Simulation summary

H interstitial defect in the vicinity of the orthorhombic Hf0.5Zr0.5O2(100)/a-SiO2 interface (depth 6.2 Å in o-Hf0.5Zr0.5O2 (from interface 2), 1 O neighbours at q = +1, 1 Hf + 1 Zr neighbours at q = -1) was studied in r2SCAN meta-GGA (remark: one site in one model; its depth differs with its charge; the same calculation in HSE06 missed its lab check), where its transition level above valence band of orthorhombic Hf0.5Zr0.5O2 (+1/-1) equals 3.05 eV.